At the r2SCAN level, a (011)-oriented surface of ScMg₃Au₂ [Pmc2₁, #26] (a half layer of Mg termination above Mg, Au and Mg) shows a work function of 3.55 eV.